Calculated properties

- TiN(001)/CeO2(110): r2SCAN+rVV10 with HSE06 band edges electron Schottky barrier 0.66 eV
- Ti2Pd3/AlGaAs2(001) Schottky junction: r2SCAN with HSE06 band edges (remark: this method failed its lab check) electron Schottky barrier 0.98 eV, hole Schottky barrier 0.76 eV
- TiAl2 on InAlAs2(110): r2SCAN with HSE06 band edges (remark: this method failed its lab check) electron Schottky barrier 0.39 eV, hole Schottky barrier 0.97 eV
- single-layer GeSe/Pt(100): r2SCAN+rVV10 with HSE06 band edges (remark: the sheet didn't stay whole; this method failed a lab check: a barrier's change between two contacts, against spectra) electron Schottky barrier 0.822 eV, hole Schottky barrier 1.048 eV
- B20 PdGa(111)/monoclinic Y2SiO5(10-1) contact: r2SCAN+rVV10 with HSE06 band edges (remark: this method failed a lab check: a barrier's change between two metals on one substrate) electron Schottky barrier 2.07 eV, hole Schottky barrier 4.49 eV
- CuPd(110) on HfO2(110) (polar orthorhombic hafnia structure): r2SCAN+rVV10 with HSE06 band edges electron Schottky barrier 3.16 eV
- hexagonal Ni3N(0001)/cubic BP(110) contact: r2SCAN+rVV10 with HSE06 band edges (remark: this method failed a lab check: a barrier's change between two metals on one substrate) electron Schottky barrier 1.32 eV, hole Schottky barrier 0.63 eV
- Tl(0001) on CaWO4(112) (scheelite structure): r2SCAN+rVV10 with HSE06 band edges electron Schottky barrier 0.93 eV
- HfSn on AlGaAs2(110): r2SCAN with HSE06 band edges (remark: this method failed its lab check) electron Schottky barrier 0.83 eV, hole Schottky barrier 0.90 eV
- MoSi2/BP(001) Schottky junction: r2SCAN with HSE06 band edges (remark: this method failed a lab check: a barrier's change between two contacts on one III–V crystal; this method failed a lab check: a barrier's change between two nitrides or other such compounds on Si or Ge) electron Schottky barrier 1.53 eV, hole Schottky barrier 0.42 eV
- Ta2Co on InGaP2(001): r2SCAN with HSE06 band edges (remark: this method failed its lab check) electron Schottky barrier 0.87 eV, hole Schottky barrier 0.87 eV
- Cmcm ScSi(010) on P-4m2 HgCdTe2(100) [zincblende (110)]: r2SCAN+rVV10 with HSE06 band edges (remark: this method failed a lab check: a barrier's change between two metals on one substrate) electron Schottky barrier -0.07 eV, hole Schottky barrier 0.50 eV